We ran transition-state theory on rev-vdW-DF2//r2SCAN+rVV10 on the reaction HfCp(OMe)3 → C8H13HfO3* + H* (by C-H scission; HfCp(OMe)3 = (cyclopentadienyl)trimethoxohafnium) at a full inhibitor layer of butanethiol (bound by BuSH → C4H9* + S* + ½ H2; 2.7 per nm²) on bare tungsten(110) (1.48 nm² cell, gas at 10 Pa) (remark: not checked against measurements; with estimated vibrations) and found that its Arrhenius E_a of the reaction from the adsorbed state at 250 °C is 0.92 eV, its decadic logarithm of the rate coefficient in s⁻¹ for reaction out of the adsorbed state at 250 °C is -1.8, its log10(k_−1/s⁻¹) for the reverse step at 250 °C is 3.1 and its log10 of the reaction probability at 250 °C is -13.9.
When the reaction Hf(NEtMe)4 → HfC12H32N4(H)* (in which the surface's O-H bond parts, with what it took from the surface in brackets; Hf(NEtMe)4 = tetrakis(ethylmethylamido)hafnium) at a full inhibitor layer of bis(dimethylamino)dimethylsilane (bound by SiMe2(NMe2)2 + H* → SiC4H12N* + C2H7N; 1.7 per nm²) on a-HfO₂ (6.7 OH/nm²) (1.19 nm² cell, gas at 10 Pa) is calculated with transition-state theory on optB88-vdW//r2SCAN+rVV10 (remark: not checked against measurements; one patch of a glass that a learned potential made; with estimated vibrations), the Arrhenius E_a of the reaction from the adsorbed state at 250 °C is 0.49 eV, the decadic logarithm of the rate coefficient in s⁻¹ for reaction out of the adsorbed state at 250 °C is 6.6 and the log10(forward TOF / s⁻¹) at 250 °C, without the back reaction is 1.9.
We ran transition-state theory on rev-vdW-DF2//r2SCAN+rVV10 on the reaction O-H* + SnCl4 → O-SnCl3* + HCl on methylated amorphous SiO₂ with 2.8 Si-CH₃/nm² and 1.4 OH/nm² (model of SiOCH) (1.45 nm² cell, gas at 10 Pa) (remark: this method missed its lab check on sticking probabilities; one patch of a glass that a learned potential made; the slab may have a lower form) and found that its Arrhenius E_a of the reaction from the adsorbed state at 250 °C is 0.58 eV, its decadic logarithm of the rate coefficient in s⁻¹ for reaction out of the adsorbed state at 250 °C is 6.9, its log10(k_−1/s⁻¹) for the reverse step at 250 °C is 9.5 and its log10 of the reaction probability at 250 °C is -6.8.
We ran transition-state theory on r2SCAN+rVV10 on the reaction RuO4 → RuO3* + O* (with further changes of bonds, opening one of the surface's Si-N bonds) on amorphous Si3N4 with 4.3 F and 4.3 NH per nm² (1.16 nm² cell, gas at 10 Pa) (remark: this method missed its lab check on sticking probabilities; a higher saddle may lie on the way; an unconfirmed saddle; an upper limit; its edge-sharing tetrahedra may be unusually reactive; one patch of a glass that a learned potential made; the slab has a lower form; with estimated vibrations) and found that its Arrhenius E_a of the reaction from the adsorbed state at 250 °C is 1.03 eV, its log10(ν / s⁻¹) of the reaction out of the adsorbed state at 250 °C is 11.1, its decadic logarithm of the rate coefficient in s⁻¹ for reaction out of the adsorbed state at 250 °C is 1.2, its log10(k_−1/s⁻¹) for the reverse step at 250 °C is -5.6 and its log10 of the reaction probability at 250 °C is -9.5.
We ran transition-state theory on r2SCAN+rVV10 on the reaction [C6H5O]* + MoCl5 → Cl* + [C6H5O]MoCl4 at a full inhibitor layer of phenol (bound by phenol + OH* → C6H5O* + H2O; 3.6 per nm²), less one molecule per cell, on a-Al₂O₃ (7.2 OH/nm²) (1.11 nm² cell, gas at 10 Pa) (remark: not checked against measurements; from a constrained structure, not a true saddle; one patch of a glass that a learned potential made; the products lie above the transition state; the slab has a lower form; with estimated vibrations) and found that its Arrhenius E_a of the reaction from the adsorbed state at 400 °C is 1.04 eV, its log10(ν / s⁻¹) of the reaction out of the adsorbed state at 400 °C is 13.2, its decadic logarithm of the rate coefficient in s⁻¹ for reaction out of the adsorbed state at 400 °C is 5.4 and its log10 of the reaction probability at 400 °C is -2.4.
When the reaction [C5H6O2]H* + Ta(NMe2)5 → [C5H6O2]Ta(NMe2)4* + HNMe2 (Ta(NMe2)5 = pentakis(dimethylamido)tantalum) at a full inhibitor layer of acetylacetone (enol) (bound by Hacac → C5H7O2* + ½ H2; 2.5 per nm²) on bare ruthenium(0001) (1.57 nm² cell, gas at 10 Pa) is calculated with transition-state theory on rev-vdW-DF2//r2SCAN+rVV10 (remark: not checked against measurements; from a constrained structure, not a true saddle; with estimated vibrations), the Arrhenius E_a of the reaction from the adsorbed state at 250 °C is 0.78 eV, the decadic logarithm of the rate coefficient in s⁻¹ for reaction out of the adsorbed state at 250 °C is 1.5, the log10(k_−1/s⁻¹) for the reverse step at 250 °C is 2.6 and the log10 of the reaction probability at 250 °C is -10.5.
When the reaction [C4H4N]* + MoO2Cl2 → Cl* + [C4H4N]MoO2Cl* at a full inhibitor layer of pyrrole (bound by pyrrole → C4H4N* + ½ H2; 3.9 per nm²) on bare TiN(100) (1.78 nm² cell, gas at 10 Pa) is calculated with transition-state theory on optB88-vdW//r2SCAN+rVV10 (remark: not checked against measurements; its electronic state is in doubt; other bonds change too; with estimated vibrations), the Arrhenius E_a of the reaction from the adsorbed state at 400 °C is 0.71 eV, the decadic logarithm of the rate coefficient in s⁻¹ for reaction out of the adsorbed state at 400 °C is 7.9, the log10(k_−1/s⁻¹) for the reverse step at 400 °C is 9.7 and the log10(forward TOF / s⁻¹) at 400 °C, without the back reaction is 4.2.
When the reaction O-H* + MoO2(acac)2 → O-MoO2(acac)* + Hacac (MoO2(acac)2 = bis(acetylacetonato)dioxomolybdenum) on a-Ta₂O₅ (4.7 OH/nm²) (1.27 nm² cell, gas at 10 Pa) is calculated with transition-state theory on r2SCAN+rVV10 (remark: this method missed its lab check on sticking probabilities; a higher saddle may lie on the way; a lower path may exist; one patch of a glass that a learned potential made; the slab has a lower form), the Arrhenius E_a of the reaction from the adsorbed state at 250 °C is 0.15 eV, the log10(ν / s⁻¹) of the reaction out of the adsorbed state at 250 °C is 12.7, the decadic logarithm of the rate coefficient in s⁻¹ for reaction out of the adsorbed state at 250 °C is 11.3, the log10(k_−1/s⁻¹) for the reverse step at 250 °C is 9.4 and the log10 of the reaction probability at 250 °C is 0.0.